Calculated properties

Crystal  Space group  System  Theory  Result
Ba6AgO2  R-3, rhombohedral  -  r2SCAN+rVV10  calculated band gap 0.00 eV
LaMgNi8B2  P6/mmm, hexagonal  -  r2SCAN  magnetic moment 0.00 μ_B/atom
ZrPt5As  P4/mmm, tetragonal  -  r2SCAN  atomic volume 16.6 Å3/atom
V2Ru3Si  Cmmm, orthorhombic  (0 2 1) face  r2SCAN  work function 4.28 eV
Y7In3N2  Cmmm  -  r2SCAN  G-modulus 52 GPa; modulus of elasticity 128 GPa
ZnHfN2  Pna21, orthorhombic  -  HSE06  calculated band gap 3.65 eV
Sc3Ir4Ga8  Fm-3m  -  r2SCAN  mass per unit volume 10.29 g/cc; signed distance to the hull of all other phases (positive above) 12 meV per atom; cohesive energy 4.96 eV per atom; electronic DOS g(EF) 0.34 per eV per atom
MgNiIr  Imma, orthorhombic  (0 0 1) face  r2SCAN+rVV10  work function 4.21 eV